{"compound": "Be1 Cd2 O3", "space_group": "Imm2, #44", "system": "(001)-plane biaxial strain: -0.8%", "method": "DD-RSH-CAM", "theoretical smallest direct gap [eV]": 2.918}
{"compound": "Mo1 N1 Nb1", "space_group": "P31m, #157", "method": "PBEsol", "volume [Å³ per atom]": 13}
{"compound": "Ti4TaRu3Al2", "space_group": "P4mm", "method": "PBEsol", "bulk modulus [GPa]": 168}
{"compound": "Cu2B2STeSe2", "space_group": "C2", "method": "optPBE-vdW", "shear modulus (Hill average) [GPa]": 44.83, "Young's modulus (Hill average) [GPa]": 114.0, "highest zone-centre vibration of the computed cell [cm⁻¹]": 573.0, "energy of mixing from Cu2B2SSe3 and Cu2B2STe3 in the C2 structure [meV/atom]": 13.03, "Poisson's ratio (Hill average)": 0.272, "longitudinal speed of sound in a polycrystal [km/s]": 5.148}
{"compound": "Ni3 Pd1", "space_group": "Pm-3m, #221", "system": "using the Ni3Fe cell parameters", "method": "PBEsol", "remark": "without LO-TO splitting", "highest zone-center phonon [cm⁻¹]": 333}
{"compound": "MnZn3Se4", "space_group": "P-42m", "method": "PBEsol", "shear modulus (Hill average) [GPa]": 23.45, "Young's modulus (Hill average) [GPa]": 62.50, "elastic constant C11 [GPa]": 82.35, "elastic constant C12 [GPa]": 52.52, "elastic constant C13 [GPa]": 52.27, "elastic constant C33 [GPa]": 81.49}
{"compound": "Zr2Nb2CoIrSi4", "space_group": "C222", "method": "PBEsol+SOC", "density of states within about 0.2 eV of the Fermi level [states/eV per atom]": 0.901, "largest spin moment on one atom [μB]": 0.922, "largest orbital moment on one atom, in size [μB]": 0.075}
{"compound": "zircon-type BNbO4", "method": "PBEsol", "bulk modulus [GPa]": 274}